gas-phase reaction Se(OMe)2 → Se(OMe) + OMe / a collision-limit estimate on PBE0-D3(BJ) (remark: not checked against measurements) / log10 of an upper bound on the high-pressure rate constant in s⁻¹ (200 °C): -6.0 / log10 of an upper bound on the high-pressure rate constant in s⁻¹ (300 °C): -1.7 / log10 of an upper bound on the high-pressure rate constant in s⁻¹ (400 °C): 1.4